Task: estimate the PBEsol on r²SCAN+rVV10 geometries result for a shorted capacitor of polar (Pca21) Hf0.5Zr0.5O2 (001) between Mo(110) electrodes (8 cation planes thick, ordered alloy, bcc Mo strained to fit the film, abrupt single-domain model, polarization counted from cubic fluorite, with Mo in place of all the outermost cations and 1 O added for each outermost cation at its top interface, polarized away from the top interface) (remark: not checked against measurements; sensitive to spin; the film became distorted at an interface).
Answer: electric field across the film thickness (negative when opposing the polarisation) -6.5 MV/cm

Q: What does r²SCAN+rVV10 give for a shorted capacitor of wurtzite Al0.67Sc0.33N (0001) between Mo(110) electrodes (8 cation planes thick, ordered alloy with zigzag chains of the rarer cation, bcc Mo strained to fit the film, abrupt single-domain model, with 1/3 H added for each outermost cation at its top interface, polarized away from the top interface) (remark: not checked against measurements)?
A: The electric field across the film thickness (negative when opposing the polarisation) is 1.8 MV/cm.